Simulation summary

compound  space group  system  functional  remark  calculated VBM–CBM gap [eV]
Au₃Ag₇(001)  C2/m, monoclinic  film thickness 14.3 Å  HSE12s  -  0.00
WMoIrAg  Pmm2, orthorhombic  -  v2-sregTM  -  0.00
ordered Mg₀.₅Cd₀.₅S(100)  P-4m2, tetragonal  film thickness 10.2 Å  HISS  -  3.63
Cs₂InCrI₆  Fm-3m, cubic  -  HISS  not the ground state  1.23
Ti2Pd2Ag  P4/mbm  -  HSE06 hybrid DFT  -  0.00
Ti3TaIn2C2  P3m1  (11-20) surface, 6.2 Å film  r2SCAN+SOC  -  0.00
ZnBi2F8  C2/m  (010) surface, 11.0 Å film  HISS  doubtful: the cell may not be fully relaxed  6.38
Ra₂Sn(111)  Fm-3m, cubic  film thickness 9.8 Å  WC  -  0.00